First-principles data

| Compound | Symmetry | Theory | Remark | Result |
|---|---|---|---|---|
| AlMgRh | Imm2 | DFT-PBEsol | - | formation energy -0.6 eV per atom |
| Ti6O7 | Fm-3m | DFT (r2SCAN) | with most of the surface rearranged | mean surface energy of the equilibrium shape 1.49 J/m²; flatness of the equilibrium shape 1; elongation of the equilibrium shape 1; sphericity of the equilibrium shape 0.93; formation energy of a 5 nm particle -2.773 eV per atom |
| C2Pb2Zr3 | R-3m | DFT (r2SCAN) | - | density 8.89 g/cm³; energy above competing phases 80 meV/atom; cohesive energy 6.11 eV/atom; states at Fermi level 0.30 per eV per atom |
| Cd31CmAsTe23S8 | Cm | r2SCAN+rVV10 | - | volume 32 Å³ per atom |